monoclinic AuNiSr3 (space group C2/m) by DFT (PBEsol) -> mean density of states in a window of roughly ±0.2 eV centred on EF 0.921 states/eV per atom, Hill shear modulus 11.37 GPa, VRH-averaged elastic modulus E 28.14 GPa, polycrystalline Poisson's ratio ν (Hill average) 0.237, polycrystalline longitudinal elastic wave velocity vl 2.503 km/s, transverse acoustic velocity vT in polycrystalline form 1.469 km/s
tetragonal Rh4Sc5Sn (space group P4/mmm) by r2SCAN meta-GGA -> mean density of states in a window of roughly ±0.2 eV centred on EF 0.326 states/eV per atom
AlGa2Pd2, thin (10-10)-oriented layer, about 11 Å thick (on the ordered crystal's own axes), with Zn for the outermost Ga by r2SCAN meta-GGA -> mean density of states in a window of roughly ±0.2 eV centred on EF 0.401 states/eV per atom
orthorhombic AuLaPd2 (space group Pmma) by HISS -> mean density of states in a window of roughly ±0.2 eV centred on EF 0.241 states/eV per atom
hexagonal AgGdMg (space group P-62m) by HSE06 hybrid DFT (remark: not the ground state) -> mean density of states in a window of roughly ±0.2 eV centred on EF 0.580 states/eV per atom, DOS spin polarization near EF 12.41 %, largest atomic spin magnetic moment 7.421 μ_B
monoclinic trinickel tetraselenide, (001)-oriented surface, 10.5 Å film by r2SCAN meta-GGA -> mean density of states in a window of roughly ±0.2 eV centred on EF 0.663 states/eV per atom
F4MgPd, thin (010)-oriented layer, about 13 Å thick ({110} on the underlying tetragonal axes), with Cl for the outermost F by SG4 -> mean density of states in a window of roughly ±0.2 eV centred on EF 0.770 states/eV per atom
Au2Pd3Sn2 (space group C2/m), (001) surface, 13.1 Å film by r2SCAN+SOC -> mean density of states in a window of roughly ±0.2 eV centred on EF 0.363 states/eV per atom
SrAg5Se4 (space group Immm) by r2SCAN-L -> mean density of states in a window of roughly ±0.2 eV centred on EF 0.490 states/eV per atom
Ru5Co (space group R32), (10-10) surface, 5.3 Å film by r2SCAN meta-GGA (remark: doubtful) -> mean density of states in a window of roughly ±0.2 eV centred on EF 1.161 states/eV per atom, DOS spin polarization near EF 1.51 %, largest atomic spin magnetic moment 2.143 μ_B
monoclinic In2Te (space group C2/m), (100)-oriented surface, 12.9 Å film by optB88-vdW -> mean density of states in a window of roughly ±0.2 eV centred on EF 0.350 states/eV per atom
SnGe3 (space group Pmm2) by DFT (PBEsol) -> mean density of states in a window of roughly ±0.2 eV centred on EF 0.068 states/eV per atom
cubic AuCuSn (space group F-43m), (110)-oriented surface, 4.3 Å film by r2SCAN+SOC (remark: doubtful) -> mean density of states in a window of roughly ±0.2 eV centred on EF 0.620 states/eV per atom
tetragonal Au4Cu3 (space group I4/mmm), (100)-oriented surface, 5.8 Å film by DFT (PBEsol) (remark: doubtful) -> mean density of states in a window of roughly ±0.2 eV centred on EF 0.261 states/eV per atom
monoclinic AlAuCaMg (space group C2/m) by PBEsol+D3(BJ) -> mean density of states in a window of roughly ±0.2 eV centred on EF 0.452 states/eV per atom
tetragonal CoGe3La (space group I4mm), (100)-oriented surface, 8.6 Å film by HSE06 hybrid DFT -> mean density of states in a window of roughly ±0.2 eV centred on EF 0.436 states/eV per atom
tetragonal LaZr8 (space group I4/mmm), (001)-oriented surface, 6.8 Å film by r2SCAN+SOC -> mean density of states in a window of roughly ±0.2 eV centred on EF 1.723 states/eV per atom
CeNi2As2 (space group P4/nmm), (100) surface, 6.3 Å film by r2SCAN meta-GGA -> mean density of states in a window of roughly ±0.2 eV centred on EF 1.523 states/eV per atom
orthorhombic NbPTa2 (space group Cmcm), (010)-oriented surface, 14.4 Å film by mBEEF -> mean density of states in a window of roughly ±0.2 eV centred on EF 0.653 states/eV per atom
cubic Ba2CaFeO6 (space group Fm-3m) by DFT-LDA -> mean density of states in a window of roughly ±0.2 eV centred on EF 0.451 states/eV per atom, DOS spin polarization near EF -78.73 %, largest atomic spin magnetic moment 2.203 μ_B
tetragonal Al3Cu4W (space group P4/mmm), (110)-oriented surface, 9.7 Å film by HSE06 hybrid DFT (remark: doubtful) -> mean density of states in a window of roughly ±0.2 eV centred on EF 0.199 states/eV per atom
orthorhombic AgSeY2 (space group Cmcm), (001)-oriented surface, 8.3 Å film by MS-PBEl -> mean density of states in a window of roughly ±0.2 eV centred on EF 0.685 states/eV per atom
monoclinic Co4GaY4 (space group C2/m), (010)-oriented surface, 6.0 Å film by HISS -> mean density of states in a window of roughly ±0.2 eV centred on EF 0.429 states/eV per atom, DOS spin polarization near EF -5.94 %, largest atomic spin magnetic moment 1.866 μ_B
Mg3VRh4 (space group P4/mmm), (110) surface, 6.5 Å film by DFT-LDA -> mean density of states in a window of roughly ±0.2 eV centred on EF 0.876 states/eV per atom, largest atomic spin magnetic moment 0.003 μ_B